Simulation summary

* Ba2AgO2I [R-3m]: DFT (PBEsol) mean electron effective mass 0.81 electron masses
* Rb4Pd2AsP3 [Pm]: r2SCAN meta-GGA (remark: doubtful) mean electron effective mass 0.96 electron masses
* Ca2AuP [R3m]: DFT (PBEsol) (remark: doubtful: the gap is so narrow that the bands may be inverted) mean electron effective mass 0.46 electron masses
* CaZn4Se5 [I-4m2]: r²SCAN+rVV10 mean electron effective mass 0.16 electron masses
* NaScAg2Cl6 [R3]: DFT (PBEsol) (remark: doubtful) mean electron effective mass 2.55 electron masses
* SrZnW2O8 [I-4]: r2SCAN meta-GGA mean electron effective mass 0.91 electron masses
* Ag2AlBSe4 [I-4]: DFT-LDA mean electron effective mass 0.13 electron masses
* CsCuTe [P63/mmc]: BEEF-vdW mean electron effective mass 0.10 electron masses
* Sc4In3N7 [R3m]: r²SCAN+SOC mean electron effective mass 0.58 electron masses
* Ba3ZnO4 [Cmmm]: PBEsol+U mean electron effective mass 0.34 electron masses
* Be2Zn3Se3TeS [Cm]: r2SCAN meta-GGA mean electron effective mass 0.19 electron masses
* Ba2BN2Cl [R-3m]: SG4 mean electron effective mass 0.43 electron masses